First-principles data

ωB97M-V//ωB97X-D3(BJ) gives gaseous GaMePh⁻ (anion of: methyl(phenyl)gallium) a spin multiplicity of the lowest electronic state of 1. transition-state theory on r²SCAN+rVV10 gives the reaction O-H* + RuO4 → O-RuO3(OH)* at a full inhibitor layer of 1,3-dimethylimidazol-2-ylidene (bound by IMe + H* → C5H9N2*; 0.7 per nm²) on amorphous SiO2 with 4.1 OH/nm² (1.45 nm² cell, gas at 10 Pa) (remark: not checked against measurements; one patch of a glass that a learned potential made; the product can fall back, so it assumes a further step that takes 1 s; the slab has a lower form; with estimated vibrations) a log10 of the site-normalized net reaction rate in s⁻¹ at 150 °C, with competing channels neglected of -18.2, a log10 of the site-normalized net reaction rate in s⁻¹ at 250 °C, with competing channels neglected of -17.0 and a log10 of the site-normalized net reaction rate in s⁻¹ at 350 °C, with competing channels neglected of -16.2. r²SCAN molecular dynamics gives one impact of a neutral 30 eV Ar atom on graphite(0001) surface (incident along the normal, on a line that passes 0.08 Å from C at the top and 1.36 Å from C at the top, slab at 0 K) (remark: not checked against measurements; one trajectory, not a mean) an Ar kinetic energy after reflection of 7.39 eV, an E_f/Ei of the scattered Ar of 24.6 %, an outgoing angle of the reflected argon atom with respect to the surface normal of 1 ° and a total scattering angle of reflected Ar with respect to the incident beam direction of 179 °. PBE0-D3(BJ)//ωB97X-D3(BJ) gives the complex of W(CH3)F5 with Al(CH3)2F formed when WF6 and Al(CH3)3 exchange ligands in the gas phase (singlet) (remark: not checked against measurements) a ΔH(298 K) relative to separated reactants of -129.9 kJ/mol. ωB97X-D3(BJ) gives gaseous MeNO2⁻ (doublet, anion of: nitromethane) a Hirshfeld charge of the CH3 group of -0.07 e, a Hirshfeld charge of the nitrogen atom of -0.02 e, a Hirshfeld charge on each O atom of -0.46 e, a Hirshfeld spin population of the CH3 fragment of 0.09, an unpaired spin population on nitrogen from Hirshfeld analysis of 0.41 and a Hirshfeld spin population per O atom of 0.25. PBEsol at r²SCAN's lattice predicts that the fluorine–vacancy complex (F_O–V_Hf) in zircon-type hafnium silicate (charge -3, Cs symmetry) has a bond length r(F–Si) in the defect centre of 1.627 Å. RPBE on r²SCAN geometries predicts that cobalt diffusion via vacancies in dimolybdenum carbide (space group Pbcn) (on Mo's site, paired with a vacancy of Mo, axes a < c < b, rich limits set by the pure elements or spontaneous vacancies, ignoring other compounds) (remark: the same calculation in r2SCAN missed its lab check; a lower path may be missing; diffusion in real samples may be far faster) has an activation energy for diffusion including vacancy formation in the molybdenum-rich limit of 4.72 eV and an activation energy for diffusion including vacancy formation in the carbon-rich limit of 4.45 eV. HISS predicts that O_i in a-In-Zn-O (In:Zn = 1:2) (mean over sites, Fermi level at the conduction band minimum, against ½O2) (remark: a learned potential made the glass; not checked against measurements, and a related check on crystals missed) has an E_form, charge state 0 of 0.63 eV and an E_form, charge state -2 of -1.50 eV. PBE0-D3(BJ)//ωB97X-D3(BJ) gives gaseous Ga(OH2) (name: aquagallium) (remark: not checked against measurements) an ionisation energy (vertical) of 5.26 eV, an adiabatic ionization potential of 5.17 eV, an EA_ad (anion is a loosely bound fragment complex) of 0.53 eV and an anion VDE (anion is a weakly bound complex of fragments) of 0.70 eV. transition-state theory on r²SCAN+rVV10 predicts that the etch step (*Ge)(*Si)(*SiF)SiF + HF(g) → (*Ge)(*SiF)SiF2 + *SiH (HF breaking the Si-Si back bond; Ge in place of one of the site's Si neighbours) on dimerized Si(100)-(2×1) with one terminal Si-F bond per dimer atom (1.18 nm² cell) (remark: this method missed its lab check on barriers) has a log₁₀[r(1 Torr, 25 °C)/s⁻¹] for reaction from the gas phase (r per free site) of -15.0, a log₁₀[r(1 Torr, 250 °C)/s⁻¹] for reaction from the gas phase (r per free site) of -7.3, a log₁₀[r(1 Torr, 600 °C)/s⁻¹] for reaction from the gas phase (r per free site) of -3.1, a decadic logarithm of the barrier-crossing rate constant in s⁻¹ from the adsorbed state at 25 °C of -12.4, a decadic logarithm of the barrier-crossing rate constant in s⁻¹ from the adsorbed state at 250 °C of -1.9 and a decadic logarithm of the barrier-crossing rate constant in s⁻¹ from the adsorbed state at 600 °C of 3.7. r²SCAN+rVV10 gives the band of the twist of CH2 bonded to C and N (3 modes per cell) at the reacting site after the step N-H* + Hf(NEtMe)4 → N-Hf(NEtMe)3* + HNEtMe on β-Si3N4(0001) with 6.0 NH2 and 6.0 NH per nm² (1.5 nm² cell) (remark: such values missed their lab check in r2SCAN+rVV10; the product may have lower forms) an ω_harm (lowest mode of the band) of 1292 1/cm and an upper end of the band's harmonic frequency range of 1336 1/cm. hybrid DFT (HSE06) gives a Si dangling bond (backed by three C) near the interface of SiO2 on 4H-SiC(11-20) (0.8 Å into the 4H-SiC from interface 2) (remark: one site in one model; this method failed its lab check) an effective correlation energy U for defect charge q = 0 of 1.25 eV. DFT (r2SCAN) predicts that interstitial F at the coincidence interface of tetragonal MoSi2(110) with Ta-terminated WC-type TaN(0001) (one solute atom per 0.71 nm², matched at 4:9 surface cells, rotated by 0.1°, TaN strained by 2.8% and 2.5%) (remark: this method missed its lab check; an idealized interface, with no sites tried inside the TaN; the host has moments that may be an artifact; the conductor would break within itself first) has a Rice-Wang strengthening energy per solute atom (positive = strengthening, negative = embrittling), solute remaining on the MoSi2 surface of -2.25 eV and a ΔW_sep/A, solute on the MoSi2 fracture surface of -0.51 J m-2. detailed balance with unit sticking on r²SCAN+rVV10//rev-vdW-DF2 gives AlH2Cp adsorbed on Al-terminated θ-CuAl2(001) (remark: the same calculation in rev-vdW-DF2 missed its lab check on binding energies) a lg(k_des/s⁻¹) at T = 200 °C of -3.3, a lg(k_des/s⁻¹) at T = 300 °C of 0.3 and a lg(k_des/s⁻¹) at T = 400 °C of 2.8. PBEsol on r²SCAN+rVV10 geometries predicts that an isolated slab with 8 metal-atom layers built from bulk ferroelectric Pca21 HfO2 in the (101) orientation (polar axis c, with 1 H2O taken up on each face per 36 Å² cell) (remark: the same calculation in r2SCAN+rVV10 missed its lab check; includes the effect of the field from its faces' net charge; it may have no barrier to the lower form; only metastable) has a binding energy per adsorbed H2O relative to the pristine film (negative for favorable binding) of -2.319 eV. B2GP-PLYP-D3(BJ)//ωB97X-D3(BJ) predicts that the gas-phase ion-pair formation e⁻ + AsHPh → AsH⁻ + Ph⁺ + e⁻ (remark: not checked against measurements) has a 0 K thermochemical limit for the reaction of 10.27 eV.